When CsYCdCl₆ in P312 is calculated with MACE-MPA-0 (machine-learned potential), the Hill-averaged shear modulus GH is 4.83 GPa, the VRH-averaged elastic modulus E is 12.38 GPa, the single-crystal elastic constant C11 is 22.56 GPa, the single-crystal elastic constant C12 is 9.38 GPa, the single-crystal elastic constant C13 is 4.78 GPa and the single-crystal elastic constant C33 is 10.39 GPa.
When Pt₅Ni₄Cu in P4/mmm is calculated with PET-OMat-S (machine-learned potential), the Hill-averaged shear modulus GH is 79.10 GPa, the VRH-averaged elastic modulus E is 210.4 GPa, the single-crystal elastic constant C11 is 337.0 GPa, the single-crystal elastic constant C12 is 136.3 GPa, the single-crystal elastic constant C13 is 167.7 GPa and the single-crystal elastic constant C33 is 248.5 GPa.
When Mg₂LiCd₃Cu₂ in C222 is calculated with SevenNet-l3i5 (machine-learned potential), the Hill-averaged shear modulus GH is 7.88 GPa, the VRH-averaged elastic modulus E is 22.62 GPa, the Poisson's ratio (Voigt–Reuss–Hill average) is 0.435, the longitudinal sound velocity vl (polycrystalline) is 3.352 km/s, the shear sound speed (polycrystalline) is 1.138 km/s and the ΘD (elastic) is 147.8 K.
When Sr₂Fe₂BiSbN in Cm is calculated with PET-OMat-S (machine-learned potential), the Hill-averaged shear modulus GH is 21.90 GPa, the VRH-averaged elastic modulus E is 57.72 GPa, the Poisson's ratio (Voigt–Reuss–Hill average) is 0.318, the longitudinal sound velocity vl (polycrystalline) is 3.509 km/s, the shear sound speed (polycrystalline) is 1.813 km/s and the ΘD (elastic) is 214.1 K.